DFT results

Task: estimate the optB86b-vdW on r2SCAN geometries result for a magnesium-on-silicon substitution (MgSi) in nickel monosilicide [#62] (chemical potentials bounded by the elemental phases or spontaneous vacancy formation, competing compounds not considered) (remark: not checked against measurements).
Answer: solution energy (Ni-rich, Mg from bulk Mg) -0.48 eV and solution energy (Si-rich, Mg from bulk Mg) 0.50 eV